Calculated properties

crystal & functional & interfacial energy σ [J m-2] \\
\hline
YCo5 on ZnO(0001) & r²SCAN & -1.64 \\
ErGa$_2$/AlGaN$_2$(000-1) & r²SCAN & 0.85 \\
CaSn$_3$/Cd$_2$SeTe(001) & r²SCAN & -0.86 \\
RhPb$_2$/AlSb(110) & r²SCAN & 0.32 \\
Tl/CdZnTe$_2$(001) & r²SCAN & 0.13 \\
CoSi/N-terminated diamond(001) & r²SCAN & 3.60 \\
YCu$_5$/Si(110) & r²SCAN & 0.48 \\
Mg on CdS(10-10) & r²SCAN & -1.64 \\
PtGa$_2$/CdSe(0001) & r²SCAN & 0.38 \\
Mo$_3$Si/Si(001), with Sn segregated at the interface & r²SCAN & 1.48 \\
YSi/GaN(10-10) & r²SCAN & 0.66 \\
Mo$_3$Si/Si(110), with Sb segregated at the interface & r²SCAN & 1.33 \\
RhGe on 3C-SiC(110) & r²SCAN & 1.81 \\
Sr/InGaAs$_2$(110) & r²SCAN & -2.39 \\
Ni$_4$B$_3$/diamond(001) & r²SCAN & 3.82 \\
AuSb$_2$/Ge(110) & r²SCAN & 0.55 \\